Crystal & Space group & Case & Theory & Remark & Result & experiment \\
\hline
YScTa$_{2}$O$_{8}$ & P2 & - & SevenNet-0 (machine-learned potential) & - & bulk modulus B 144 GPa & - \\
Ag7AuGe2Sb & Cm & - & hybrid DFT (HSE06) & - & calculated E$_{gap}$ 0.00 eV & - \\
VNi$_{2}$Zn (110) surface & P4/mmm & d$_{slab}$ = 9.0 Å & mBEEF & - & work function Φ 4.57 eV & - \\
Zr$_{2}$FePd (110) surface & P4/mmm & d$_{slab}$ = 4.5 Å & DFT (PBEsol) & - & work function Φ 3.80 eV & - \\
Hf$_{4}$TiS$_{10}$ & P-3m1 & neutral vacancy on the hafnium sublattice ($\mathrm{V_{Hf}}$) (site 1 of 2), cell size N$_{atoms}$ = 45 & r2SCAN+D3(BJ) & - & average displacement of first-nearest-neighbor atoms away from the defect site -0.251 Å; max. displacement of host atoms 0.923 Å & - \\
ScGaAl$_{6}$N$_{8}$ & Pm & neutral vacancy on the aluminum sublattice ($\mathrm{V_{Al}}$) (site 1 of 6), 32-atom supercell, referenced to the pure elements & SevenNet-l3i5+D3(BJ) (machine-learned potential) & doubtful: the cell, or its vacuum, may be too small for this result & ΔE$_{f}$ 8.47 eV & - \\
MnP-type PdSi (110) surface & - & d$_{slab}$ = 8.7 Å & DFT (PBEsol) & - & calculated E$_{gap}$ 0.00 eV & bulk PdSi (B31, Pnma): band gap = 0 eV (a metal, no gap) \\
α-quartz GeO2 & P3121 & - & DD-r2SCANH & - & calculated max. energy gap near E$_{F}$ 7.609 eV; calculated energy separation between the highest filled and lowest empty states 7.609 eV & band gap = 6.6 eV (hexagonal, quartz type) \\
CuIrS$_{2}$ (010) surface & P2$_{1}$/m & d$_{slab}$ = 12.5 Å & hybrid DFT (HSE06) & - & calculated smallest direct gap 1.133 eV & - \\
4H-ZnS & - & germanium atom occupying a sulfur lattice site ($\mathrm{Ge_{S}}$) (site 1 of 2), sublattice concentration 1/16 & r2SCAN+D3(BJ)-ATM & - & substitution energy E$_{sub}$ 4.61 eV & - \\
Ti$_{4}$GeC$_{2}$Bi (11-20) surface & P-6m2 & d$_{slab}$ = 7.9 Å & hybrid DFT (HSE06) & doubtful: it includes the strain energy of another functional's geometry & surface formation energy 1.79 J/m² & - \\
RhCo & P-3m1 & - & SevenNet-0 (machine-learned potential) & - & cell volume per atom 12.6 Å^3/atom & - \\
RbF2 & I4/mmm & - & DFT (PBEsol) & - & VRH shear modulus G 11.69 GPa; E$_{VRH}$ 29.81 GPa; C$_{11}$ 36.71 GPa; C$_{12}$ 17.76 GPa; C$_{13}$ 9.77 GPa; C$_{33}$ 50.50 GPa & - \\
Sc$_{5}$SiTe$_{4}$ (100) surface & I4/m & d$_{slab}$ = 4.5 Å & DFT (r2SCAN) & - & work function Φ 3.55 eV & - \\
Ba$_{4}$CuAu$_{2}$Zn & Cm & - & AM05 & - & D(E) averaged from about 0.4 eV below to about 0.4 eV above E$_{F}$ 0.680 states/eV per atom & - \\
Ta$_{4}$Cr$_{3}$ & P6/mmm & neutral vacancy on the chromium sublattice ($\mathrm{V_{Cr}}$), supercell of 28 atoms, under chromium-rich conditions & hybrid DFT (HSE06) & doubtful: it includes the strain energy of another functional's geometry & ΔE$_{f}$ 2.96 eV & - \\
SrCaNI & P63mc & neutral Ca vacancy, 32-atom cell & PBEsol+SOC & - & net spin magnetic moment per cell 1.93 Bohr magnetons; largest local spin magnetic moment μ$_{spin}$ 0.379 Bohr magnetons; max. abs. orbital moment on a single atom 0.002 Bohr magnetons & - \\
VTe$_{4}$ & P4/nbm & two-dimensional crystal, 2L & DFT (LDA) & - & D(E) averaged from about 0.2 eV below to about 0.2 eV above E$_{F}$ 0.248 states/eV per atom; near-E$_{F}$ spin polarization 15.89 %; largest local spin magnetic moment μ$_{spin}$ 1.727 Bohr magnetons & - \\
Hf$_{6}$Zr$_{2}$C$_{4}$N & C2/m & - & r2SCAN+SOC & doubtful: it includes the strain energy of another functional's geometry & E$_{form}$ -1.05 eV/atom & - \\
HfCoSi (100) surface & P4/nmm & d$_{slab}$ = 9.2 Å & BEEF-vdW & - & work function Φ 4.20 eV & - \\
Cu2ZnGeS2Te2 & Fmm2 & Si substituting for Ge, 1 in 4 & DFT (r2SCAN) & - & substitution energy E$_{sub}$ -0.39 eV & - \\
HfMoNi6 & P-6m2 & Mn substituting for Ni (site 1 of 2), 1 in 18 & DFT (r2SCAN) & - & unit-cell parameter a 5.159 Å; lattice constant c 4.198 Å; average nearest-neighbor distance at the 12-coordinate dopant site 2.561 Å; ΔV/V (per-atom volumes) 0.070 % & - \\
ScGe$_{2}$ & C2/c & silicon atom occupying a germanium lattice site ($\mathrm{Si_{Ge}}$) (site 2 of 3), sublattice concentration 1/32 & DFT (LDA) & doubtful: it includes the strain energy of another functional's geometry & substitution energy E$_{sub}$ 0.11 eV & - \\
K$_{2}$NiO$_{2}$ (110) surface & I4/mmm & d$_{slab}$ = 11.1 Å & PET-OMat-S (machine-learned potential) & - & surface formation energy 0.20 J/m² & - \\
Ta$_{3}$Nb$_{4}$Co$_{6}$ & R-3m & - & DFT (PBEsol) & - & E$_{form}$ -0.26 eV/atom & - \\
Sr$_{6}$GeN$_{2}$ (010) surface & C2/m & d$_{slab}$ = 5.3 Å & DFT (r2SCAN) & - & mean nearest-neighbour distance 2.533 Å; film thickness measured between the outermost atomic centers 3.761 Å; minimum nearest-neighbour distance 2.410 Å & - \\
Sc$_{5}$Ge$_{2}$Te$_{2}$ & Cmce & neutral antisite scandium on the germanium sublattice ($\mathrm{Sc_{Ge}}$), cell size N$_{atoms}$ = 36 & HISS & - & D(E) averaged from about 0.4 eV below to about 0.4 eV above E$_{F}$ 0.611 states/eV per atom & - \\
Ga$_{3}$AlTeSe$_{3}$ & P3m1 & - & r2SCAN+D3(BJ) & - & unit-cell parameter a 3.836 Å; lattice constant c 32.78 Å & - \\
MoCo$_{4}$Pt & F-43m & - & DFT (r2SCAN) & doubtful & unit-cell parameter a 6.650 Å & - \\
FeCoAl$_{2}$ (110) surface & Fm-3m & d$_{slab}$ = 6.0 Å & DFT (PBEsol) & - & work function Φ 4.85 eV & - \\
Au$_{2}$Ag$_{3}$ & C2/m & - & SG4 & - & D(E) averaged from about 0.4 eV below to about 0.4 eV above E$_{F}$ 0.262 states/eV per atom & - \\
BaCaLa$_{2}$Rh & P2/m & - & hybrid DFT (HSE06) & - & D(E) averaged from about 0.4 eV below to about 0.4 eV above E$_{F}$ 0.780 states/eV per atom & - \\